First-principles data

Within r2SCAN, from the optical spectrum, Ba8Ge (barium germanide) (Fm-3m, cubic) is found to have a plasma energy of the free electrons of 1.47 eV.

Li7PS2 (P3m1, trigonal) was studied in PBE, where its calculated least direct gap equals 2.23 eV.

CaSnO3 (Imma) was studied in r2SCAN, of the electrons alone, at long wavelengths, where its refractive index equals 1.976 and its birefringence equals 0.018.

Within r2SCAN, ZnF2 (zinc fluoride) (I41/amd, tetragonal) is found to have a calculated band gap of 4.4 eV. In the lab, ZnF2 (P42/mnm) shows a band gap of 7.0 eV.